{"compound": "Ti4VGe3", "space_group": "P6322, hexagonal", "method": "r²SCAN", "volume [Å³ per atom]": 15.5}
{"compound": "Pd3P2S8", "space_group": "P-3m1", "system": "(0001) surface", "method": "r2SCAN+rVV10", "ionization potential [eV]": 6.65}
{"compound": "Ti4C3O", "space_group": "R-3m, rhombohedral", "method": "r²SCAN", "shear modulus [GPa]": 163, "Young's modulus [GPa]": 400}
{"compound": "YCo2B2C", "space_group": "I4/mmm, tetragonal", "method": "r²SCAN", "density [g/cm³]": 6.20, "energy above competing phases [meV/atom]": 28, "cohesive energy [eV/atom]": 6.00, "states at Fermi level [per eV per atom]": 0.40}